Computed values

SG4 run on N8 Sc5 Y3 (C2/m), neutral interstitial Cu (Cu_i), relative to the pure elements, supercell of 32 atoms (remark: doubtful: it includes the strain energy of another functional's geometry) finished: formation energy = 4.0 eV
DFT (PBEsol) run on As1 La1 Ru2 Si1 (I4mm), neutral vacancy on the Si sublattice (V_Si), relative to the pure elements, supercell of 25 atoms finished: formation energy = 4.5 eV
DFT (PBEsol) run on Sc4S3 (Cmmm), neutral Sc vacancy (4-fold site), 28-atom cell, Sc-rich finished: formation energy = 2.1 eV
DFT (PBEsol) run on Pd5Ag2Te (I4mm), neutral Te vacancy, 32-atom cell, from the pure elements finished: formation energy = 2.8 eV
hybrid DFT (HSE06) run on Cs2SnHg2Te4 (P-1), neutral Hg-on-Sn antisite, 36-atom cell, from the pure elements (remark: doubtful: it includes the strain energy of another functional's geometry) finished: formation energy = 0.4 eV
hybrid DFT (HSE06) run on Al6 As1 P1 Sb4 (P1), neutral interstitial P (P_i), relative to the pure elements, supercell of 48 atoms (remark: doubtful: it includes the strain energy of another functional's geometry) finished: formation energy = 2.0 eV
DFT (r2SCAN) run on Hg2SnGeAs4 (I-4), neutral Ge vacancy, 32-atom cell, from the pure elements finished: formation energy = 1.8 eV
DFT (PBEsol) run on Ag1 Pd8 Zn2 (C2/m), neutral Ag antisite on the Pd site (Ag_Pd) (site 1 of 4), relative to the pure elements, supercell of 33 atoms finished: formation energy = 0.1 eV